[SevenNet-l3i5 (machine-learned potential)] Hf2Sn3O10 [#166]: elastic constant C44 = 133.2 GPa, Poisson's ratio (Hill average) = 0.342, longitudinal speed of sound in a polycrystal = 5.209 km/s, transverse speed of sound in a polycrystal = 2.554 km/s, elastic Debye temperature = 381.0 K
[DFT-PBE] YIn2AlN4 [I4/mmm]: elastic constant C44 = 135.1 GPa
[SevenNet-l3i5 (machine-learned potential)] MgZnSn2O6 [#146]: elastic constant C44 = 41.82 GPa, Poisson's ratio (Hill average) = 0.323, longitudinal speed of sound in a polycrystal = 6.039 km/s, transverse speed of sound in a polycrystal = 3.085 km/s, elastic Debye temperature = 451.6 K
[MACE-MPA-0 (machine-learned potential)] CoAuCu [P3m1]: elastic constant C44 = 42.05 GPa, highest zone-centre vibration of the computed cell = 218.8 cm⁻¹